Calculated properties

PbFCl-type ClOSm by r²SCAN => shear modulus 41 GPa, Young's modulus 106 GPa
Hf4N4Ta (space group I4/m) by r²SCAN => energy of formation -1.6 eV per atom
TiZnSb (space group P4/nmm) by r²SCAN => bulk modulus 88 GPa
Pd9Si2Zn9 (space group P21/c) by GGA-PBEsol => density 9.32 g/cm³, energy above competing phases 57 meV/atom, states at Fermi level 0.23 per eV per atom
TbScFe2Si4 (space group P21/m), (001) surface, no spin by r²SCAN => surface energy 1.7 J/m²
O5Sb2Si (space group P21/c) by HSE06 => computed least direct gap 4.32 eV, computed band gap with spin-orbit coupling 4.18 eV
ordered Mg0.5Hg0.5Ge0.5Si0.5As0.5P1.5 (space group P1) by r²SCAN => static permittivity that screens a point charge 13.9
brannerite-type MgO6V2 (space group C2/m) by r²SCAN+U => density 3.65 g/cm³, energy above competing phases 12 meV/atom
N3Ti4 (space group I4132) by r²SCAN => net moment 0.0 μB per atom
BrH2Sc (space group Pca21) by an optimally tuned hybrid (PBE-based) => tuned share of exact exchange at short range 29.1 %, spread of the Wannier function that it's tuned on 1.71 Å²
CsS6Se2TaW3 (space group P63/mmc) by r²SCAN+rVV10 => net moment 0.0 μB per atom
CsCuSSiTe2 (space group C2221) by r²SCAN+rVV10 => energy of formation -0.6 eV per atom
Co2Mo3Si3 (space group Pm) by r²SCAN => energy of formation -0.3 eV per atom
HfHg (space group P4/nmm) by r²SCAN => shear modulus 30 GPa, Young's modulus 83 GPa
Cl48GdLaPb7Th7 (space group P1) by r²SCAN+rVV10 => energy of formation -2.2 eV per atom
Be30La2Si3 (space group P-6) by r²SCAN => volume 10 Å³ per atom
AuBV (space group Cmcm) by r²SCAN => density 12.05 g/cm³, energy above competing phases 173 meV/atom, cohesive energy 5.17 eV/atom, states at Fermi level 0.35 per eV per atom
F11Pb3Ta (space group Fmmm) by r²SCAN+rVV10 => density 7.79 g/cm³, energy above competing phases 19 meV/atom, cohesive energy 4.78 eV/atom
KHf4Nb2N9 (space group C2), interstitial He by r²SCAN => binding energy of one added He atom -0.04 eV, volume that one added He atom takes up 1.9 Å³, change of the cell's net moment with one He atom added 0.00 μB
ordered In0.5Ga0.25Al0.25P (space group I-4), Si_P by the study of a defect (r²SCAN+rVV10, along one configuration coordinate) => defect's Huang-Rhys factor 3.9, room-temperature width of the acceptor's emission band 0.21 eV
Y3Bi5O8I8 (space group Cmm2) by r²SCAN+rVV10 => shear modulus 23 GPa, Young's modulus 58 GPa
1T-PdSe2 by r²SCAN+rVV10 => mean surface energy of the equilibrium shape 0.50 J/m², share of the equilibrium shape on its main form of face 38 %, flatness of the equilibrium shape 2.27, elongation of the equilibrium shape 1, sphericity of the equilibrium shape 0.82, formation energy of a 5 nm particle -0.234 eV per atom
TiV5C3 (space group C2/m) by r²SCAN+rVV10 => density 5.54 g/cm³, energy above competing phases 70 meV/atom, cohesive energy 6.42 eV/atom, states at Fermi level 0.56 per eV per atom
α-P2Zn(001) surface (space group P43212) by HSE06, as a correction to r²SCAN+rVV10 => ionisation energy by HSE06 5.32 eV, electron affinity by HSE06 3.19 eV